Computed values

Formula & Symmetry & Functional & Remark & Mean clamped-ion dielectric constant & Isotropically averaged refractive index n(λ → ∞) \\
\hline
BeZnSeTe & P3m1, #156 & PBEsol & doubtful & 7.559 & 2.749 \\